DFT results

We ran LDA on InBiS$_3$ (Cm, no. 8) and found that its volume is 22.8 A^3/atom.
We ran r²SCAN+rVV10 on 3R-MoS2 (R3m) and found that its calculated band gap E$_g$ is 1.02 eV.
When a Ga$_{Sn}$ center (site 4 of 6) in Sn$_6$Ge$_5$Si (P3m1, no. 156) (1 in 24) is calculated with r2SCAN (remark: doubtful: the average over energy may be far from the value at the Fermi level itself, and can even change the other way), the mean density of states in a window of roughly ±0.4 eV centred on E$_F$ is 0.120 states/eV per atom.
When the (010) surface of YAsSe (Pnma) (3.9 Å film) is calculated with PBEsol (remark: doubtful: the gap is so narrow that the bands may be crossed or inverted), the calculated band gap E$_g$ is 0.12 eV.
We ran HSEsol on a Vac$_{Hf}$[0] center in IrZr$_3$Hf$_3$Sb$_2$ (P31m, no. 157) (27-atom cell) and found that its mean density of states in a window of roughly ±0.4 eV centred on E$_F$ is 0.558 states/eV per atom.
When a sheet of ZrSnS2Se2 (C2/m) (1 layer) is calculated with HSE06+D3, the E$_{vac}$ − E$_{VBM}$ is 6.73 eV.
When Ti substituting for In in In2Ga2P3As (Amm2) (1 in 8) is calculated with r²SCAN+rVV10, the energy of substitution is -0.15 eV.
When Cu$_2$NiBa (R$\bar{3}$m, no. 166) is calculated with PBEsol (remark: without LO-TO splitting), the highest optical phonon frequency at Γ is 244 cm⁻¹.
When Ga$_2$Au$_2$Sr (P4/nmm, no. 129) is calculated with PBEsol, the mean density of states in a window of roughly ±0.4 eV centred on E$_F$ is 0.440 states/eV per atom.
When BiInSb2Te6 (Pm) is calculated with r²SCAN+D3(BJ) (remark: doubtful: the gap is so narrow that the bands may be crossed or inverted), the calculated band gap E$_g$ is 0.07 eV.
When PdPbF6 (R-3m) is calculated with r2SCAN, the formation enthalpy is -1.94 eV per atom.
When an As$_{i}$[0] center in ordered In$_{0.8}$Ga$_{0.2}$As$_{0.2}$Sb$_{0.8}$ (R3m, no. 160) (30-atom cell) is calculated with HISS (remark: doubtful: a missing or small moment may come from starting with too little spin, or none), the mean density of states in a window of roughly ±0.4 eV centred on E$_F$ is 0.091 states/eV per atom.
We ran r2SCAN on a (11$\bar{2}$0)-oriented surface of AlZn$_2$Ba (R$\bar{3}$m, no. 166) (4.4 Å film) and found that its electron work function is 3.32 eV.
When a Pd$_{Pt}$ center in PtCo$_7$ (Fm$\bar{3}$m, no. 225) (1 in 4) is calculated with r²SCAN+rVV10, the mean density of states in a window of roughly ±0.4 eV centred on E$_F$ is 0.849 states/eV per atom, the spin polarization around the Fermi energy is -71.11 %, the net spin magnetisation per cell is 54.35 μB and the largest on-site spin moment is 1.996 μB.
When a neutral Te vacancy in a sheet of RhTeBr (36-atom cell) is calculated with PBEsol (remark: doubtful: the moment doesn't fit the electron count, so bands are partly filled on this k-mesh), the calculated occupied-unoccupied gap is 0.000 eV.
We ran r2SCAN on a Vac$_{Pt}$[0] center (next to 2 Mo, 6 Ni and 4 Pt) in Ni$_5$Pt$_6$Mo (Cmmm, no. 65) (36-atom cell) and found that its mean density of states in a window of roughly ±0.4 eV centred on E$_F$ is 0.905 states/eV per atom, its spin polarization around the Fermi energy is -39.61 %, its net spin magnetisation per cell is 12.19 μB and its largest on-site spin moment is 0.918 μB.